crystal	symmetry	theory	result
Hf3ZrAl8	P3m1	r²SCAN	intensity reflection coefficient at 450 nm 55 %; intensity reflection coefficient at 550 nm 55 %; intensity reflection coefficient at 633 nm 55 %; intensity reflection coefficient at 650 nm 55 %
V3MnAl2	P4mm	r²SCAN	calculated bandgap energy 0.00 eV
FePd12Sb3	P4/mmm	r2SCAN + SOC	MCA constant -0.36 MJ/m³; MAE -0.57 meV per magnetic atom; spin contribution to the magnetization 0.19 T
Ga2BiSb	P-4m2	r2SCAN+rVV10	elastic tensor component C11 95.4 GPa; elastic tensor component C12 18.4 GPa; elastic tensor component C13 36.2 GPa; elastic tensor component C33 77.9 GPa; elastic tensor component C44 37.8 GPa; elastic tensor component C66 20.4 GPa